Calculated properties

AlRu in Pm-3m, No. 221, argon atoms randomly occupying ruthenium lattice sites, Ru-site fraction 12%, overall site fraction 6.1/100, no phonons, direction-averaged by PBEsol + Kubo-Greenwood (remark: many defects may have changed form on relaxing) → ρ_0 130 uOhm cm, specific residual resistivity of the defects ρ_0/c 21 μΩ cm per % of sites
Ir in Fm-3m, No. 225, rhenium atoms randomly occupying iridium lattice sites, 2.9 defects per 100 lattice sites, static lattice, directionally averaged by LDA + Kubo-Greenwood on PBEsol geometries (remark: spin-orbit coupling, which is left out, would probably raise it) → ρ_0 3.6 uOhm cm, specific residual resistivity of the defects ρ_0/c 1.2 μΩ cm per % of sites
VSi2 in P6222, randomly placed Si vacancies, 12.2 per 100 lattice sites, or 18% of the Si sites, begun with parallel moments, atoms at rest, averaged over directions, two spin channels in parallel by r2SCAN + Kubo-Greenwood on PBEsol geometries (remark: spin mixing could raise it; the host has few or slow carriers, so it may be off severalfold; some moments ended antiparallel, which may not be the lowest order; the lattice partly rebuilt itself on relaxing; a cell changed shape, which a film might not allow; this functional tends to overestimate metals' moments) → ρ_0 226 uOhm cm, specific residual resistivity of the defects ρ_0/c 19 μΩ cm per % of sites
ScAl3 in Pm-3m, No. 221, palladium atoms randomly occupying aluminum lattice sites, Al-site fraction 4%, overall site fraction 2.9/100, no phonons, direction-averaged by r2SCAN + Kubo-Greenwood on PBEsol geometries → ρ_0 30.5 uOhm cm, specific residual resistivity of the defects ρ_0/c 11 μΩ cm per % of sites
NiSi in Pnma, No. 62, zinc atoms randomly occupying silicon lattice sites, Si-site fraction 6%, overall site fraction 3.1/100, no phonons, direction-averaged by LDA + Kubo-Greenwood on PBEsol geometries (remark: over 15% unsure, as the sampled cells differ; the extrapolation to zero broadening is over 20% unsure) → ρ_0 12.2 uOhm cm, specific residual resistivity of the defects ρ_0/c 3.9 μΩ cm per % of sites
OsSi in Pm-3m, No. 221, osmium atoms randomly occupying silicon lattice sites, defect site fraction 6.1/100 overall, 12% on Si sites, FM initial guess, static ions, mean over x, y and z, σ = σ_↑ + σ_↓ by LDA + Kubo-Greenwood on PBEsol geometries (remark: spin mixing could raise it; spin-orbit coupling, which is left out, would probably raise it; relaxed without spin) → ρ_0 153 uOhm cm, specific residual resistivity of the defects ρ_0/c 25 μΩ cm per % of sites
TiAl3 in I4/mmm, No. 139, titanium atoms randomly occupying aluminum lattice sites, D022 structure, 12.0 per 100 lattice sites (16% of the Al sites), ferromagnetic starting moments, static lattice, direction-averaged, two-current model with spin channels in parallel by LDA + Kubo-Greenwood on PBEsol geometries (remark: spin mixing could raise it; from only two cells; relaxed without spin) → ρ_0 176 uOhm cm, specific residual resistivity of the defects ρ_0/c 15 μΩ cm per % of sites
amorphous solid W45Si30N25, simulated melt quench, clamped nuclei by r2SCAN + Kubo-Greenwood on PBEsol geometries (remark: this method missed its lab check on glasses; its elements have begun to separate, so it may depend on the cell's size; quenched so fast that a real film may be bonded otherwise; a learned potential made the glass) → ρ_res 267 uOhm cm